Zr$_2$TiGeO$_8$ (space group Cm), at 10 GPa by LAK => calculated bandgap energy 3.95 eV
lithium lutetium chloride (Li$_2$LuCl$_5$) (space group I4/m) by PBE => calculated E$_g$ (direct) 4.948 eV
Al$_3$P$_2$As (space group P3m1), -1.2% uniaxial strain along [0001] by MACE-MPA-0+D3(BJ) (machine-learned potential) => volume 20.8 Å³ per atom
TiGe$_2$O$_6$ (space group C222) by PBEsol => lattice constant a 5.412 Å, unit cell dimension b 9.735 Å, unit-cell edge length c 6.043 Å, calculated density 3.016 g/cc, average nearest-neighbor distance 1.748 Å